DFT results

compound  space group  functional  density of states N(E) averaged over approximately EF ± 0.4 eV [states/eV per atom]
MgGa6Al  P4/mmm  PBEsol+D3(BJ)  0.368